Simulation summary

r2SCAN+rVV10 gives KCoClF3 (space group P4bm) a heat of formation of -2.2 eV/atom.
G₀W₀@r2SCAN (with r2SCAN's spin-orbit coupling added) gives tin monoxide (space group Cmce) a calculated min. direct gap (G0W0, incl. SOC) of 2.72 eV and a calculated difference between the direct and fundamental band gaps (G0W0+SOC) of 0.40 eV.
r2SCAN+rVV10 gives K$_2$AuSb (space group R3m) a calculated energy band gap of 0.0 eV.
r2SCAN, averaged at 300 K predicts that alpha-PbO2-type GeO2 (space group Pbcn) has an avg. m$_h$* of 2.30 m_e.
DD-RSH-CAM predicts that lithium thiophosphate (space group R3m) has a calculated energy by which the lowest direct gap exceeds the band gap with the DD-RSH-CAM functional of 0.00 eV.
r²SCAN gives NaCuO (space group I4/mmm) a mass density of 3.81 g cm⁻³, an energy above the convex hull of competing phases of -50 meV atom⁻¹ and an atomization energy per atom of 3.71 eV/atom.
r²SCAN gives Mg3Cd (space group I4/mmm) a calculated energy band gap of 0.0 eV.
GGA-PBE predicts that NaSnTe$_2$ (space group R$\bar{3}$m) has a mass density of 5.20 g cm⁻³, an energy above the convex hull of competing phases of 24 meV atom⁻¹, an atomization energy per atom of 2.76 eV/atom and a DOS at the Fermi level of 0.47 per eV per atom.
derived from perturbation theory for the dielectric response (r2SCAN) predicts that scandium thiophosphate (space group P$\bar{1}$) has a Δn (in-plane) of 0.175.
GGA-PBE gives ZrCd$_2$Pb (space group P4/mmm) a mean atomic volume of 23 Å3/atom.
r²SCAN gives Mg$_2$Pd$_4$GeSi (space group P4/mmm) a mean atomic volume of 15 Å3/atom.
r2SCAN+rVV10 predicts that Li$_3$Pt$_2$Bi$_2$ (space group R3m) has a mean atomic volume of 19 Å3/atom.
r²SCAN gives CaZnSi (space group P-6m2) a mean atomic volume of 21 Å3/atom.
GGA-PBEsol gives BeGeF$_4$ (space group Pmn2$_1$) a mass density of 3.18 g cm⁻³.
GGA-PBEsol predicts that RbAu$_2$Si$_2$ (space group I4/mmm) has a heat of formation of -0.1 eV/atom.
r²SCAN gives sodium bifluoride (space group I4/mcm) a net magnetic moment μ of 0.0 Bohr magnetons per atom.
r²SCAN gives ZrBeB (space group Pmmm) a calculated energy band gap of 0.0 eV.
a calculation of effective masses (r2SCAN on HSE06's structure, without spin-orbit coupling) predicts that YZn$_2$SbO$_6$ (space group R3) has an avg. m$_h$* of 6.17 m_e, an electron density-of-states effective mass of 0.33 m_e, a smallest principal value of the conduction-band effective mass tensor of 0.33 m_e, a maximum directional electron effective mass of 0.35 m_e, a vertical energy gap from the conduction band edge to the next band up of 3.54 eV and a hole density-of-states effective mass of 11.80 m_e.
r2SCAN+rVV10 gives Rb$_2$GeS$_2$ (space group P2$_1$/m) a net magnetic moment μ of 0.0 Bohr magnetons per atom.
r2SCAN+rVV10 gives NbSe2Cl2 (space group P-1) a calculated energy band gap of 1.2 eV.
r²SCAN predicts that CsTaB$_2$O$_6$ (space group Pmn2$_1$) (remark: without LO-TO splitting) has a top zone-centre optical mode of 1532 cm-1.
a fit to the RPA's screening (on r2SCAN's bands) gives Cs$_2$NaGaAs$_2$ (space group Ibam) a range-separation parameter of 1.13 Å⁻¹.
GGA-PBEsol gives LiSn$_2$ (space group P4/mmm) a mean atomic volume of 22 Å3/atom.
r2SCAN+rVV10, for the best-conducting or the mean polarisation predicts that diyttrium carbide electride has a lowest plasmon resonance energy (max-conductivity or avg. polarization) of 8.51 eV.
r²SCAN predicts that BaMn2As2 (space group I4/mmm) has a net magnetic moment μ of 0.0 Bohr magnetons per atom.
r²SCAN gives GaBr$_2$O$_4$(ClO$_2$) (space group P2$_1$/m) a calculated smallest valence-to-conduction band separation at the same k-point of 2.58 eV.
r2SCAN+rVV10 predicts that WI$_4$F$_2$ (space group I4/m) has a heat of formation of -1.0 eV/atom.
r2SCAN+rVV10, from the Fermi surface gives BaSb3 (space group Pm-3m) an average Drude plasma frequency of 6.51 eV.
r²SCAN predicts that RaAg$_2$S$_2$ (space group P$\bar{3}$m1) has a calculated smallest valence-to-conduction band separation at the same k-point of 1.14 eV.
HSE predicts that lithium hydride (space group P$\bar{6}$m2) has a calculated smallest valence-to-conduction band separation at the same k-point of 5.86 eV.
r2SCAN, of the electrons alone, at long wavelengths predicts that BiAsTe$_2$Se (space group R3m) has a refractive index anisotropy (Δn) of 1.386 and an index of refraction of 5.447.
r2SCAN+rVV10 gives K$_3$AuPo$_2$ (space group R$\bar{3}$c) a mean atomic volume of 42 Å3/atom.